| compound | case | functional | remark | result |
|---|---|---|---|---|
| C(0001) (graphite) | one impact of a neutral 48 eV Ar atom, arriving at 90° to the surface plane, directed at a point 0.1 Å from the center of the broadest gap among the uppermost atoms, line of approach 1.32 and 1.36 Å from two top carbon atoms, target at 0 K, depths beneath the host's outermost atom, negative toward the vacuum | r2SCAN molecular dynamics | one trajectory, not a mean | kinetic energy (KE) of the substrate atoms at a simulation time of 229.8 fs 13.52 eV |
| fluorinated (-111) surface of monoclinic HfO2 with 18.3 fluorine atoms per square nanometer | one impact of a neutral 25 eV H atom, incident along the normal, aimed at a point 0.1 Å from the highest Hf atom, on a line that passes 0.54 Å from F 1.8 Å above the top and 0.10 Å from Hf at the top, slab at 0 K, depths below the host's highest atom, negative above it | r2SCAN molecular dynamics | one trajectory, not a mean | kinetic energy (KE) of the substrate atoms at a simulation time of 16.7 fs 1.80 eV; kinetic energy (KE) of the substrate atoms at a simulation time of 57.3 fs 1.38 eV |
| clean Pt(111) | one impact of a neutral 4 eV Xe atom, incidence angle 45° from the surface normal, impact parameters 1.69 and 0.41 Å to two top-layer Pt atoms, slab at 0 K, depth measured from the topmost host atom, positive inward | r2SCAN molecular dynamics | one trajectory, not a mean | kinetic energy (KE) of the substrate atoms at a simulation time of 143 fs 0.56 eV; kinetic energy (KE) of the substrate atoms at a simulation time of 179 fs 0.52 eV; kinetic energy (KE) of the substrate atoms at a simulation time of 245 fs 0.42 eV; kinetic energy (KE) of the substrate atoms at a simulation time of 305 fs 0.58 eV; kinetic energy (KE) of the substrate atoms at a simulation time of 365 fs 0.59 eV; kinetic energy (KE) of the substrate atoms at a simulation time of 425 fs 0.50 eV |
| clean W(100) | one impact of a neutral 8 eV He atom, perpendicular impact on a slab at 0 K, lateral offsets of 1.19 Å from an uppermost W and 1.11 Å from W lying 1.5 Å below the top, depth positive below the highest host atom | r2SCAN molecular dynamics | one trajectory, not a mean | kinetic energy (KE) of the substrate atoms at a simulation time of 0.7 fs 0.00 eV; kinetic energy (KE) of the substrate atoms at a simulation time of 4 fs 0.00 eV; kinetic energy (KE) of the substrate atoms at a simulation time of 7.3 fs 0.00 eV; kinetic energy (KE) of the substrate atoms at a simulation time of 10.8 fs 0.00 eV; kinetic energy (KE) of the substrate atoms at a simulation time of 14.7 fs 0.02 eV; kinetic energy (KE) of the substrate atoms at a simulation time of 19.4 fs 0.12 eV |
| initially clean Si(100)-p(2×2) buckled-dimer surface with Cl at a coverage of 10.2 × 10¹⁴ cm⁻² | one impact of a neutral 25 eV Ar atom, incident along the normal, aimed at a point 0.1 Å from the highest atom, which is Cl, on a line that passes 0.10 Å from Cl 1.0 Å above the top and 1.68 Å from Si at the top, slab at 0 K, depths below the host's highest atom, negative above it | r2SCAN molecular dynamics | one trajectory, not a mean | kinetic energy (KE) of the substrate atoms at a simulation time of 86.1 fs 11.91 eV; kinetic energy (KE) of the substrate atoms at a simulation time of 127 fs 7.92 eV; kinetic energy (KE) of the substrate atoms at a simulation time of 211 fs 7.41 eV; kinetic energy (KE) of the substrate atoms at a simulation time of 295 fs 8.52 eV; kinetic energy (KE) of the substrate atoms at a simulation time of 337 fs 9.53 eV; kinetic energy (KE) of the substrate atoms at a simulation time of 421 fs 8.21 eV |
| bare Si0.5Ge0.5(100), with buckled dimers (p(2×2)) | one impact of a neutral 25 eV Ar atom, incident along the normal, aimed at a point 0.1 Å from the highest atom, which is Ge, on a line that passes 0.09 Å from Ge at the top and 1.84 Å from Ge 1.7 Å below the top, slab at 0 K, depths below the host's highest atom, negative above it | r2SCAN molecular dynamics | one trajectory, not a mean | kinetic energy (KE) of the substrate atoms at a simulation time of 1.2 fs 0.00 eV; kinetic energy (KE) of the substrate atoms at a simulation time of 7.1 fs 0.00 eV; kinetic energy (KE) of the substrate atoms at a simulation time of 13.1 fs 0.00 eV; kinetic energy (KE) of the substrate atoms at a simulation time of 19.2 fs 0.11 eV; kinetic energy (KE) of the substrate atoms at a simulation time of 26.6 fs 5.36 eV; kinetic energy (KE) of the substrate atoms at a simulation time of 31.3 fs 16.47 eV |
| NH2- and NH-containing a-Si3N4 in a rearranged atomic configuration | one impact of a neutral 50 eV Ar atom, normal impact, in-plane distance from the aim point 1.12 Å for N (depth 4.2 Å) and 0.41 Å for Si (depth 5.2 Å), sample at 0 K, depths referenced to the topmost host atom, negative outward | r2SCAN molecular dynamics | one trajectory, not a mean; a learned potential made the glass | kinetic energy (KE) of the substrate atoms at a simulation time of 380.1 fs 8.32 eV; kinetic energy (KE) of the substrate atoms at a simulation time of 420.6 fs 7.17 eV |
| Mo(110), with half a layer of O in threefold hollows (2×1) | one impact of a neutral 25 eV Ar atom, normal impact, in-plane distance from the aim point 0.72 Å for O (height 1.1 Å) and 0.97 Å for Mo (depth 0.1 Å), sample at 0 K, depths referenced to the topmost host atom, negative outward | r2SCAN molecular dynamics | one trajectory, not a mean | kinetic energy (KE) of the substrate atoms at a simulation time of 1.2 fs 0.00 eV; kinetic energy (KE) of the substrate atoms at a simulation time of 7.1 fs 0.00 eV; kinetic energy (KE) of the substrate atoms at a simulation time of 13.1 fs 0.06 eV; kinetic energy (KE) of the substrate atoms at a simulation time of 19.5 fs 1.76 eV; kinetic energy (KE) of the substrate atoms at a simulation time of 29.1 fs 5.19 eV; kinetic energy (KE) of the substrate atoms at a simulation time of 36.9 fs 9.19 eV |
| clean Cu(111) | one impact of a neutral 25 eV Ar atom, perpendicular impact on a slab at 0 K, lateral offsets of 0.71 and 1.90 Å from two uppermost Cu atoms, depth positive below the highest host atom and negative above | r2SCAN molecular dynamics | one trajectory, not a mean | kinetic energy (KE) of the substrate atoms at a simulation time of 1.2 fs 0.00 eV; kinetic energy (KE) of the substrate atoms at a simulation time of 7.1 fs 0.00 eV; kinetic energy (KE) of the substrate atoms at a simulation time of 13 fs 0.00 eV; kinetic energy (KE) of the substrate atoms at a simulation time of 19 fs 0.01 eV; kinetic energy (KE) of the substrate atoms at a simulation time of 25.4 fs 0.58 eV; kinetic energy (KE) of the substrate atoms at a simulation time of 28.6 fs 3.60 eV |